First-principles data

| compound | space group | functional | result |
|---|---|---|---|
| EuInCl₃ | Cmcm | r²SCAN+rVV10 | electron density of states mass 0.30 m_e; effective density of conduction states at 300 K 4.2e+18 per cm³; distance to the next conduction band of its spin 0.80 eV; distance to the conduction bottom of the other spin 0.17 eV; hole mass 26 m_e; hole density of states mass 22 m_e |
| orthorhombic rubidium perchlorate | - | DFT-r2SCAN | electron density of states mass 0.57 m_e; effective density of conduction states at 300 K 1.1e+19 per cm³; distance to the next conduction band 1.06 eV; hole mass 21 m_e; hole density of states mass 23 m_e; effective density of valence states at 300 K 2.8e+21 per cm³ |
| Cs3ScNp2S6 | C2/m | r²SCAN+rVV10 | electron density of states mass 1.3 m_e; effective density of conduction states at 300 K 3.6e+19 per cm³; distance to the next conduction band of its spin 0.13 eV; hole mass 1.4 m_e; hole density of states mass 2.1 m_e; effective density of valence states at 300 K 7.9e+19 per cm³ |
| KNa2NpCl6 | R3 | r²SCAN+rVV10 | electron density of states mass 25 m_e; effective density of conduction states at 300 K 3.1e+21 per cm³; distance to the next conduction band of its spin 0.11 eV; distance to the conduction bottom of the other spin 0.77 eV; hole density of states mass 21 m_e; effective density of valence states at 300 K 2.4e+21 per cm³ |
| Cs₂NaNbBr₆ | Fm3̄m | r²SCAN+rVV10 | electron density of states mass 5.8 m_e; effective density of conduction states at 300 K 3.5e+20 per cm³; distance to the next conduction band of its spin 0.77 eV; hole mass 6.0 m_e; hole density of states mass 5.3 m_e; effective density of valence states at 300 K 3.1e+20 per cm³ |
| Co₂PaUO₈ | I4̄m2 | r²SCAN+U | electron density of states mass 3.5 m_e; effective density of conduction states at 300 K 1.6e+20 per cm³; distance to the next conduction band of its spin 0.26 eV; distance to the conduction bottom of the other spin 0.48 eV; hole mass 2.0 m_e; hole density of states mass 1.9 m_e |
| RbTlUCl₆ | P3̄1c | r²SCAN+U | electron density of states mass 22 m_e; effective density of conduction states at 300 K 2.6e+21 per cm³; distance to the next conduction band of its spin 0.00 eV; distance to the conduction bottom of the other spin 0.89 eV; hole mass 16 m_e; hole density of states mass 6.1 m_e |
| RbGdHgTe₃ | Cmcm | r²SCAN+rVV10 | electron density of states mass 0.30 m_e; effective density of conduction states at 300 K 4.2e+18 per cm³; distance to the next conduction band of its spin 0.30 eV; hole mass 0.47 m_e; hole density of states mass 0.71 m_e; effective density of valence states at 300 K 1.5e+19 per cm³ |